Calculated properties

Pb4S3Se [P21/m]; r²SCAN; theoretical lowest direct bandgap 0.673 eV
MnPd4Cu4(1 0 0) [I4/mmm], film thickness 7.9 Å; HISS; theoretical E_g 0.00 eV